First-principles data

According to WC, Cd3SbCl3 (Pm-3m, #221) (in the Cd3SbBr3 lattice) has an electronic DOS in a window of about ±0.2 eV centered on the Fermi energy of 0.131 states/eV per atom.

According to HSE06+D3, C2HgN2Se2 (P2_1/c, #14) has a shortest Se–neighbor distance in the first coordination shell of 1.821 Å and a maximum first-shell Se–neighbour separation r_max of 1.821 Å.

At the rev-vdW-DF2 level, CrMnSe4 (C2/m, #12) shows a mean atomic volume of 20 Å³/atom.

According to HSE06, BaBiS3 (Pm-3m) has a bulk elastic modulus of 57 GPa.

According to LDA, Ti5Co4Ag (P4/mmm) (+1.5% uniaxial strain along [110]) has an electronic DOS in a window of about ±0.2 eV centered on the Fermi energy of 1.383 states/eV per atom, a DOS spin polarization near E_F of 1.15 % and a largest atomic spin magnetic moment of 0.206 μ_B.

At the r²SCAN level, CoPd4In3 (P2/m) (+1.6% biaxial strain in the (001) plane, other dimensions held) shows a calculated bandgap energy of 0.0 eV.

At the r²SCAN+D3(BJ) level, C14H12Br4 (P-1, #2) shows an electron effective mass m* of 1.03 m_e.

At the r²SCAN level, keatite (SiO2) (P4_32_12, #96) (under uniaxial strain of +1.5% in the [001] direction, other dimensions fixed) (remark: doubtful) shows a harmonic average of the effective mass of holes over crystal directions of 2.863 m_e.

According to AM05, PdPb (Cmcm, #63) has an elastic Debye temperature θ_D of 166.6 K.

According to LDA, BeHgSi2As4 (I-4, #82) has a calculated direct band gap of 0.960 eV.

According to r²SCAN, TiPd2Ag4 (C2/m) (at 20 GPa) has a maximum first-shell Ti–neighbour separation r_max of 2.813 Å and a relative volume change of -10.79 %.

According to r²SCAN, WMoN2 (P-6m2) (on the lattice of NbMoN2) has a mean nearest-neighbor separation of 2.186 Å and an avg. NN distance at the W site (6 neighbors) of 2.167 Å.